We ran PBEsol on Ni3Cu3Sn2 in R-3m (at 20 GPa) and found that its volume is 12.0 Å³/atom.